## Ga DB backed by three As atoms near the GaAs(110)/HfO₂ interface, 1.0 Å into the GaAs from interface 1, the upper (110) face of GaAs against HfO2, total charge +1, reaction: Ga-H + H in a bond of the channel → bare Ga + H2
HISS results
remark: one path at one site in one model; the bonds that change differ from those named; not checked against measurements
ΔE of the initial state vs. lone neutral DB, free H₂ and one hole at E_VBM(GaAs): -0.96 eV
energy of the transition state measured from the separated neutral dangling bond, H₂ gas molecule and hole at the top of the GaAs valence band: -0.22 eV
relative energy of the final state (zero = isolated neutral dangling bond + H₂ gas + hole at EV of GaAs): -1.13 eV